When InAs(110) on top of CdZnTe2(100) [zincblende (110)], coincidence cell 2 is calculated with DFT-HSE06 (remark: not checked against measurements), the valence band discontinuity ΔEv (positive if higher in InAs) is 0.03 eV and the conduction band discontinuity ΔEc (positive if higher in InAs) is -1.21 eV.